Simulation summary

Cu₅Co in P4/mmm, #123 was studied in DFT-PBEsol, where its volume equals 11.2 Å³ per atom.
Within PET-OMat-S (machine-learned potential), Al₂Au₂Zn₂Sr in R3̄m, #166 is found to have a formation energy of -0.39 eV per atom.
Within PET-MAD-S 1.6 (machine-learned potential), Pd₅Ir₃ in Cmmm, #65 (remark: without LO-TO splitting) is found to have a highest zone-center phonon of 227 cm⁻¹.
Co9B2Ge4 in I-42m (+4.5% uniaxial strain along [001]) was studied in PBEsol+DMFT, where its largest lasting moment of a d shell in the paramagnet equals 0.301 μB, its largest instantaneous moment of a d shell equals 1.431 μB and its mass enhancement of the quasiparticles equals 1.591.